Calculated properties

Within HSE, a complex of a N-for-O substitution and an In-for-Hf substitution in monoclinic HfO2 (P2_1/c, #14) (charge +1, spin 1/2, on the O site with 3 Hf at a mean 2.08 Å, about C1 symmetry, nucleus: O with 1 N at 1.39 Å and 3 Hf at 2.24 to 2.29 Å, 1.39 Å from the atom with the most spin) is found to have an isotropic ¹⁷O hyperfine coupling a of -12.7 MHz, an axial ¹⁷O hyperfine coupling b (A∥ = a + 2b) of -21.1 MHz, a quadrupole coupling eQVzz/h of ¹⁷O of -11.6 MHz, a field-gradient asymmetry η of 0.49, a net spin on the atom (in its Voronoi cell) of 0.112 electrons and a net s spin on the atom (in its PAW sphere) of 0.002 electrons.

Within rev-vdW-DF2, the dissociation of AlH(CH3)2* into AlH(CH3)* and CH3* on the Al-terminated RuAl(100) slab precovered by CO at 11.2 per nm² (1.07 nm² cell) (remark: this method puts whole depositions too far uphill; an adsorbed state may be short-lived; the layer rearranges into a higher form than its reference, and a lower one may exist) is found to have a reaction energy (each species adsorbed separately) of 0.75 eV.

An Os-for-Zr substitution in baddeleyite (ZrO2) (charge +1, spin 3/2, about C1 symmetry, nucleus: O with 1 Os at 2.03 Å and 3 Zr at 2.19 to 2.35 Å, 2.03 Å from the atom with the most spin) was studied in HSE, where its isotropic ¹⁷O hyperfine coupling a equals -3.75 MHz, its axial ¹⁷O hyperfine coupling b (A∥ = a + 2b) equals 3.02 MHz, its quadrupole coupling eQVzz/h of ¹⁷O equals -3.39 MHz, its field-gradient asymmetry η equals 0.12, its net spin on the atom (in its Voronoi cell) equals 0.096 electrons and its net s spin on the atom (in its PAW sphere) equals 0.002 electrons.

a single Al atom adsorbed on Nb(100) was studied in r2SCAN+rVV10, where its energy change on exchange with a surface atom equals 0.511 eV.

A Fe-for-Al substitution in AlN (charge 0, spin 5/2, about C3v symmetry, nucleus: N with 4 Al at 1.89 to 1.90 Å, 3.07 Å from the atom with the most spin) was studied in r2SCAN on HSE06 geometries, where its quadrupole coupling eQVzz/h of ¹⁴N equals 0.02 MHz and its net spin on the atom (in its Voronoi cell) equals 0.009 electrons.

a single Ru adatom on Ta(110) with Pb in a quarter of its top layer was studied in RPBE (remark: not checked against measurements; probably depends on the cell's size; the added element's arrangement is assumed), where its hopping diffusion barrier in the easiest direction equals 1.469 eV.

the gas-phase abstraction pathway from RuCl2(CO)3 + CH3 to RuCl(CO)3 + CH3Cl was studied in transition-state theory with Eckart tunneling on r2SCAN-D4//ωB97X-D3(BJ) (ωB97X-V for some structures) (remark: not checked against measurements), where its log10 of the rate constant in cm³ molecule⁻¹ s⁻¹ (100 °C, high-pressure limit) equals -16.4, its log10 of the rate constant in cm³ molecule⁻¹ s⁻¹ (200 °C, high-pressure limit) equals -15.8, its log10 of the rate constant in cm³ molecule⁻¹ s⁻¹ (300 °C, high-pressure limit) equals -15.3 and its log10 of the rate constant in cm³ molecule⁻¹ s⁻¹ (400 °C, high-pressure limit) equals -15.0.

An O atom (bonded to 3 Ga; 2.55 Å from the defect) at an O vacancy holding two H (charge 0; as two H on metals; the missing O was bonded to 3 Ga; nearest metals Ga at 1.7 Å, Ga at 1.9 Å, Ga at 2.3 Å, Ga at 3.3 Å and Ga at 3.4 Å) in amorphous Ga-Zn-O with Ga:Zn = 5:1 was studied in r²SCAN (remark: such values missed their lab check; a learned potential made the glass), where its quadrupole coupling C_Q of ¹⁷O equals 4.53 MHz and its field-gradient asymmetry η equals 0.68.